Computed values

amorphous InGaZnO_x (In/Ga/Zn molar ratio 2/1/3), O atom (neighbours Zn at 1.90 Å (which has 4 O), Zn at 1.99 Å (5 O), In at 2.18 Å (5 O), Ga at 2.19 Å (5 O)), pristine structure from quench run 2, 1 eV line broadening, absolute energy scale set by the measured peak of ZnO; r²SCAN with half a core hole (remark: such values missed their lab check; a learned potential made the glass); leading-edge position of the O K-edge XAS at σ_abs = 0.25 Mb: 531.82 eV; O K-edge XAS intensity-weighted average energy (IWAE, 528–548 eV): 538.89 eV; oxygen K-edge absorption peak energy (1st of 2 peaks): 533.8 eV; E_peak (O K-edge XAS, 2nd of 2 peaks): 539.7 eV
a-InGaZnO4 obtained at a quenching rate of 3 K ps⁻¹, O atom (neighbours Ga at 1.91 Å (which has 5 O), In at 2.07 Å (5 O), In at 2.12 Å (5 O); 2.42 Å from the defect) at an O vacancy (charge +2; the missing O was bonded to 3 In and 1 Zn; nearest metals In at 2.2 Å, In at 2.3 Å, In at 2.6 Å, Zn at 2.7 Å and Ga at 3.1 Å), 1 eV broadening, energies calibrated against the measured ZnO peak; LAK with a full core hole on r²SCAN geometries (remark: such values missed their lab check; a learned potential made the glass); leading-edge position of the O K-edge XAS at σ_abs = 0.25 Mb: 531.47 eV; O K-edge XAS intensity-weighted average energy (IWAE, 528–548 eV): 538.38 eV; oxygen K-edge absorption peak energy (1st of 5 peaks): 532.6 eV; E_peak (O K-edge XAS, 2nd of 5 peaks): 534.4 eV; hν at O K-edge XAS peak 3 of 5: 536.7 eV; position of the 4th of 5 absorption peaks at the O K edge: 538.2 eV
amorphous In-Zn oxide (In:Zn = 5:1), O atom (neighbours Zn at 2.00 Å (which has 4 O), In at 2.06 Å (4 O), In at 2.18 Å (6 O), In at 2.33 Å (6 O); 3.22 Å from the defect) at an O vacancy (charge 0; the missing O was bonded to 3 In and 1 Zn; nearest metals In at 1.8 Å, Zn at 2.4 Å, In at 2.6 Å, In at 2.7 Å and In at 3.0 Å), 1 eV broadening, energy scale calibrated to ZnO's measured peak; r²SCAN with a full core hole (remark: such values missed their lab check; a learned potential made the glass; it may ionize in a larger cell); leading-edge position of the O K-edge XAS at σ_abs = 0.25 Mb: 531.34 eV; O K-edge XAS intensity-weighted average energy (IWAE, 528–548 eV): 538.53 eV; oxygen K-edge absorption peak energy (1st of 2 peaks): 533.3 eV; E_peak (O K-edge XAS, 2nd of 2 peaks): 539.1 eV
amorphous oxide of Ga and Zn in the atomic ratio 1:2, O atom (neighbours Zn at 1.94 Å (which has 4 O), Zn at 1.95 Å (4 O), Zn at 1.96 Å (4 O), Zn at 2.10 Å (5 O)), pristine structure from quench run 3, 1 eV line broadening, absolute energy scale set by the measured peak of ZnO; r²SCAN with a full core hole (remark: such values missed their lab check; a learned potential made the glass); leading-edge position of the O K-edge XAS at σ_abs = 0.25 Mb: 532.05 eV; O K-edge XAS intensity-weighted average energy (IWAE, 528–548 eV): 538.57 eV; oxygen K-edge absorption peak energy (1st of 2 peaks): 536.8 eV; E_peak (O K-edge XAS, 2nd of 2 peaks): 546.0 eV
amorphous InGaZnO_x (In/Ga/Zn molar ratio 1/1/4), O atom (neighbours Zn at 1.93 Å (which has 4 O), Zn at 1.99 Å (4 O), Zn at 2.00 Å (4 O), Zn at 2.05 Å (4 O)), pristine structure from quench run 6, 1 eV line broadening, absolute energy scale set by the measured peak of ZnO; r²SCAN with a full core hole (remark: such values missed their lab check; a learned potential made the glass); leading-edge position of the O K-edge XAS at σ_abs = 0.25 Mb: 532.34 eV; O K-edge XAS intensity-weighted average energy (IWAE, 528–548 eV): 538.47 eV; oxygen K-edge absorption peak energy (1st of 2 peaks): 536.3 eV; E_peak (O K-edge XAS, 2nd of 2 peaks): 542.7 eV
amorphous In-Ga-Zn oxide (In:Ga:Zn = 2:3:1), O atom (neighbours Ga at 1.83 Å (which has 4 O), Ga at 1.94 Å (5 O), Zn at 2.25 Å (5 O), In at 2.38 Å (6 O); 2.39 Å from the defect) at an O vacancy (charge +2; the missing O was bonded to 2 Ga and 1 Zn; nearest metals Zn at 1.6 Å, Ga at 2.4 Å, Ga at 2.7 Å, Zn at 3.5 Å and Ga at 3.5 Å), 1 eV broadening, energy scale calibrated to ZnO's measured peak; LAK with a full core hole on r²SCAN geometries (remark: such values missed their lab check; a learned potential made the glass); leading-edge position of the O K-edge XAS at σ_abs = 0.25 Mb: 532.15 eV; O K-edge XAS intensity-weighted average energy (IWAE, 528–548 eV): 538.57 eV; oxygen K-edge absorption peak energy (1st of 3 peaks): 534.4 eV; E_peak (O K-edge XAS, 2nd of 3 peaks): 537.4 eV; hν at O K-edge XAS peak 3 of 3: 544.1 eV
amorphous oxide of In and Zn in the atomic ratio 1:2, O atom (neighbours Zn at 1.97 Å (which has 4 O), Zn at 1.98 Å (4 O), Zn at 2.02 Å (4 O), In at 2.16 Å (6 O)), pristine structure from quench run 3, 1 eV line broadening, absolute energy scale set by the measured peak of ZnO; LAK with a full core hole on r²SCAN geometries (remark: such values missed their lab check; a learned potential made the glass); leading-edge position of the O K-edge XAS at σ_abs = 0.25 Mb: 531.91 eV; O K-edge XAS intensity-weighted average energy (IWAE, 528–548 eV): 538.49 eV; oxygen K-edge absorption peak energy (1st of 3 peaks): 534.4 eV; E_peak (O K-edge XAS, 2nd of 3 peaks): 537.2 eV; hν at O K-edge XAS peak 3 of 3: 544.4 eV
amorphous InGaZnO_x (In/Ga/Zn molar ratio 2/1/2), O atom (neighbours Ga at 1.90 Å (which has 4 O), Zn at 1.96 Å (4 O), Zn at 2.02 Å (4 O), In at 2.42 Å (5 O)), pristine structure from quench run 7, 1 eV line broadening, absolute energy scale set by the measured peak of ZnO; r²SCAN with half a core hole (remark: such values missed their lab check; a learned potential made the glass); leading-edge position of the O K-edge XAS at σ_abs = 0.25 Mb: 531.95 eV; O K-edge XAS intensity-weighted average energy (IWAE, 528–548 eV): 538.79 eV; oxygen K-edge absorption peak energy (1st of 2 peaks): 534.5 eV; E_peak (O K-edge XAS, 2nd of 2 peaks): 537.9 eV
amorphous oxide of In and Ga in the atomic ratio 1:2, O atom (neighbours Ga at 1.80 Å (which has 4 O), In at 2.02 Å (6 O), In at 2.22 Å (7 O)), pristine structure from quench run 7, 1 eV line broadening, absolute energy scale set by the measured peak of ZnO; LAK with a full core hole on r²SCAN geometries (remark: such values missed their lab check; a learned potential made the glass); leading-edge position of the O K-edge XAS at σ_abs = 0.25 Mb: 531.73 eV; O K-edge XAS intensity-weighted average energy (IWAE, 528–548 eV): 538.74 eV; oxygen K-edge absorption peak energy (1st of 3 peaks): 533.1 eV; E_peak (O K-edge XAS, 2nd of 3 peaks): 535.4 eV; hν at O K-edge XAS peak 3 of 3: 540.0 eV
amorphous In-Zn oxide (In:Zn = 2:1), O atom (neighbours In at 2.08 Å (which has 6 O), In at 2.12 Å (5 O), In at 2.14 Å (5 O)), defect-free, quenched sample 4, 1 eV broadening, energy scale calibrated to ZnO's measured peak; LAK with a full core hole on r²SCAN geometries (remark: such values missed their lab check; a learned potential made the glass); leading-edge position of the O K-edge XAS at σ_abs = 0.25 Mb: 531.07 eV; O K-edge XAS intensity-weighted average energy (IWAE, 528–548 eV): 538.16 eV; oxygen K-edge absorption peak energy (1st of 2 peaks): 532.8 eV; E_peak (O K-edge XAS, 2nd of 2 peaks): 538.8 eV
amorphous InGaZnO_x (In/Ga/Zn molar ratio 1/3/2), O atom (neighbours Ga at 1.83 Å (which has 4 O), Zn at 2.03 Å (5 O), In at 2.14 Å (5 O)), pristine structure from quench run 6, 1 eV line broadening, absolute energy scale set by the measured peak of ZnO; r²SCAN with a full core hole (remark: such values missed their lab check; a learned potential made the glass); leading-edge position of the O K-edge XAS at σ_abs = 0.25 Mb: 531.50 eV; O K-edge XAS intensity-weighted average energy (IWAE, 528–548 eV): 538.27 eV; oxygen K-edge absorption peak energy (1st of 3 peaks): 533.5 eV; E_peak (O K-edge XAS, 2nd of 3 peaks): 536.7 eV; hν at O K-edge XAS peak 3 of 3: 541.1 eV
Ga2O3 in the amorphous state, O atom (neighbours Ga at 1.81 Å (which has 4 O), Ga at 1.84 Å (4 O), Ga at 1.95 Å (4 O)), pristine structure from quench run 7, 1 eV line broadening, absolute energy scale set by the measured peak of ZnO; r²SCAN with a full core hole (remark: such values missed their lab check; a learned potential made the glass); leading-edge position of the O K-edge XAS at σ_abs = 0.25 Mb: 533.16 eV; O K-edge XAS intensity-weighted average energy (IWAE, 528–548 eV): 538.95 eV; oxygen K-edge absorption peak energy (1st of 3 peaks): 534.6 eV; E_peak (O K-edge XAS, 2nd of 3 peaks): 536.0 eV; hν at O K-edge XAS peak 3 of 3: 539.1 eV
amorphous oxide of Ga and Zn in the atomic ratio 2:1, O atom (neighbours Ga at 1.77 Å (which has 4 O), Ga at 1.85 Å (3 O), Zn at 2.20 Å (5 O); 3.14 Å from the defect) at an O vacancy (charge 0; the missing O was bonded to 2 Ga and 2 Zn; nearest metals Ga at 1.6 Å, Ga at 1.8 Å, Zn at 2.5 Å, Zn at 2.6 Å and Zn at 2.8 Å), 1 eV broadening, energies calibrated against the measured ZnO peak; r²SCAN with a full core hole (remark: such values missed their lab check; a learned potential made the glass); leading-edge position of the O K-edge XAS at σ_abs = 0.25 Mb: 531.55 eV; O K-edge XAS intensity-weighted average energy (IWAE, 528–548 eV): 538.92 eV; oxygen K-edge absorption peak energy (1st of 4 peaks): 533.9 eV; E_peak (O K-edge XAS, 2nd of 4 peaks): 535.8 eV; hν at O K-edge XAS peak 3 of 4: 538.2 eV; position of the 4th of 4 absorption peaks at the O K edge: 546.6 eV
amorphous InGaZnO_x (In/Ga/Zn molar ratio 1/1/2), O atom (neighbours Ga at 1.86 Å (which has 4 O), Zn at 1.95 Å (4 O), Zn at 1.97 Å (4 O), Zn at 2.00 Å (4 O)), pristine structure from quench run 7, 1 eV line broadening, absolute energy scale set by the measured peak of ZnO; LAK with a full core hole on r²SCAN geometries (remark: such values missed their lab check; a learned potential made the glass); leading-edge position of the O K-edge XAS at σ_abs = 0.25 Mb: 532.84 eV; O K-edge XAS intensity-weighted average energy (IWAE, 528–548 eV): 539.12 eV; oxygen K-edge absorption peak energy (1st of 3 peaks): 535.5 eV; E_peak (O K-edge XAS, 2nd of 3 peaks): 537.6 eV; hν at O K-edge XAS peak 3 of 3: 544.3 eV
amorphous In-Ga-Zn oxide (In:Ga:Zn = 1:3:6), O atom (neighbours Ga at 1.86 Å (which has 5 O), Zn at 1.87 Å (4 O), Zn at 1.91 Å (4 O); 2.98 Å from the defect) at an O vacancy (charge +2; the missing O was bonded to 1 Ga and 3 Zn; nearest metals Zn at 1.7 Å, Ga at 2.3 Å, Ga at 2.6 Å, Zn at 2.8 Å and Zn at 2.8 Å), 1 eV broadening, energy scale calibrated to ZnO's measured peak; r²SCAN with a full core hole (remark: such values missed their lab check; a learned potential made the glass; includes a lasting rearrangement of the glass); leading-edge position of the O K-edge XAS at σ_abs = 0.25 Mb: 531.87 eV; O K-edge XAS intensity-weighted average energy (IWAE, 528–548 eV): 539.00 eV; oxygen K-edge absorption peak energy (1st of 2 peaks): 534.7 eV; E_peak (O K-edge XAS, 2nd of 2 peaks): 541.2 eV
amorphous InGaZnO_x (In/Ga/Zn molar ratio 2/1/1), O atom (neighbours In at 2.00 Å (which has 5 O), In at 2.05 Å (5 O), In at 2.11 Å (6 O)), pristine structure from quench run 5, 1 eV line broadening, absolute energy scale set by the measured peak of ZnO; r²SCAN with a full core hole (remark: such values missed their lab check; a learned potential made the glass); leading-edge position of the O K-edge XAS at σ_abs = 0.25 Mb: 531.53 eV; O K-edge XAS intensity-weighted average energy (IWAE, 528–548 eV): 538.44 eV; oxygen K-edge absorption peak energy (1st of 2 peaks): 533.9 eV; E_peak (O K-edge XAS, 2nd of 2 peaks): 538.6 eV